Simulation summary

Q: What does rev-vdW-DF2 give for substitutional Pt at the Mo site 0.6 Å below the Si-terminated Mo<sub>3</sub>Si(110) surface?
A: The height of Pt above the clean surface's top atoms is -0.48 Å, the displacement of Pt from the lattice site is 0.24 Å, the distance from Pt to the nearest Si is 2.51 Å, the distance from Pt to the nearest Mo is 2.73 Å, the Bader charge of Pt is -0.87 e and the largest displacement of a host atom is 0.05 Å.

Task: estimate the r2SCAN result for a Ga atom (bonded to 5 O; 3.98 Å from the defect) at an O vacancy holding one H (charge +1; as H on metal; the missing O was bonded to 1 Ga and 2 Zn; nearest metals Ga at 1.6 Å, Zn at 2.0 Å, Zn at 2.1 Å, Zn at 3.4 Å and Ga at 3.6 Å) in amorphous InGaZnO4 of low density (5.24 g/cm³) (remark: not checked against measurements; a learned potential made the glass; without the cell's charged background, about 0.2 eV higher per unit of positive charge; with the core hole its sign may differ).
Answer: initial-state Ga 1s binding-energy shift (relative to its element's mean in the defect-free film) 0.00 eV and initial-state Ga 1s binding-energy shift (relative to the same atom without the defect) -0.02 eV